Simulation summary

LDA predicts that a (110)-oriented BaTiO3/BaZrO3 perovskite superlattice (3 and 1 cation planes in turn, stress-free, space group Pmm2) (remark: not checked against measurements) has a computed band gap of 2.07 eV.